Calculated properties

tetragonal FeNi4Zn3 (space group P4/mmm, no. 123), point defect Pt_Ni (next to 4 Ni and 8 Zn), 25% Pt by GAM → mean density of states in a window of roughly ±0.4 eV centred on EF 0.530 states/eV per atom, spin polarization near the Fermi level -41.99 %, total spin magnetic moment of the cell 3.88 Bohr magnetons, largest atomic spin magnetic moment 3.016 Bohr magnetons
Pd2In (space group C2/m) by r²SCAN+D3(BJ) → mean density of states in a window of roughly ±0.4 eV centred on EF 0.308 states/eV per atom
tetragonal NiRu8 (space group I4/mmm, no. 139) by r2SCAN → mean density of states in a window of roughly ±0.4 eV centred on EF 1.017 states/eV per atom
rhombohedral TaNbMo2C3 (space group R3m, no. 160), neutral point defect Va_C (next to 3 Mo and 3 Nb), 28-atom cell by PBEsol → mean density of states in a window of roughly ±0.4 eV centred on EF 0.426 states/eV per atom